Calculated properties

We ran r2SCAN+rVV10 on Pd3Se8(21-31) surface in R-3, No. 148 and found that its surface energy is 0.56 J/m².
When BaTe2 in I4/mcm, No. 140 is calculated with r2SCAN+rVV10, the bulk modulus is 33 GPa.
We ran r2SCAN on InCu3O6 in C2/m, No. 12 and found that its calculated least direct gap is 0.49 eV and its calculated band gap with spin-orbit coupling is 0.27 eV.
We ran r2SCAN+U on rutile CoF2 and found that its formation energy is -2.36 eV per atom. In experiments on it, the formation enthalpy is -692 kJ/mol, or -2.391 eV/atom (single crystal, 298 K).